DFT results

Task: estimate the HSE result for Ni substituting for Pd in TiPdTe4 (P-3m1) (1 in 4) (remark: doubtful: it includes the strain energy of another functional's geometry).
Answer: substitution energy 0.2 eV

Q: What does HSE give for Nb4TaGe3 (C2/c)?
A: The density of states within about 0.4 eV of the Fermi level is 0.411 states/eV per atom.

Task: estimate the r²SCAN result for Pt_Ni in Ni2PdGe4 (R-3m) (1 out of 8).
Answer: lattice constant a 3.833 Å, lattice constant c 25.58 Å, mean distance from the doped site to its 8 nearest neighbours 2.566 Å and change in volume per atom 2.026 %

Q: What does r2SCAN+D3(BJ)-ATM give for S_O (site 1 of 2) in MoBa3O6 (R-3) (1 out of 24)?
A: The computed widest gap near the Fermi level is 2.353 eV and the computed gap between filled and empty levels is 2.353 eV.

Task: estimate the r2SCAN+SOC result for neutral Vac_Au in Ag5Au2Pd (Pbam) (32-atom supercell, elemental reference states) (remark: doubtful: it includes the strain energy of another functional's geometry).
Answer: formation energy 1.1 eV

Task: estimate the PET-OMat-S (machine-learned potential) result for Al_Mg (next to 4 Ag and 2 Mg) in Ag2Mg3Sr2 (C2/m) (1 out of 12).
Answer: substitution energy 0.0 eV

Q: What does r²SCAN give for Ca6LiNa2N3Se3 (C2/m)?
A: The mean distance from Li to its 2 nearest neighbours is 1.979 Å and the mean distance from Na to its 2 nearest neighbours is 2.305 Å.

Q: What does r2SCAN+SOC give for Cu_Si in barium disilicide (BaSi2) (P6/mmm) (1 out of 24) (remark: doubtful: the cells may differ in a second way, such as a distortion that only some of them made, so their differences needn't come from the stated change)?
A: The substitution energy is -1.0 eV.

Task: estimate the HSE result for the (100) AuRbS2 surface (Cmcm) (film thickness 5.7 Å).
Answer: ionization potential 4.6 eV

Task: estimate the GGA-PBEsol result for ThLi2K2S4 (C2/m).
Answer: computed band gap 2.6 eV

Task: estimate the HSE result for AlIn3As4 (Cm).
Answer: lattice constant a 7.347 Å, lattice constant b 4.242 Å and lattice constant c 27.84 Å

Q: What does HSE03+SOC give for the (110) surface of Sc3Ir2Cu (P4/mmm) (4.4 Å film)?
A: The computed band gap is 0.0 eV.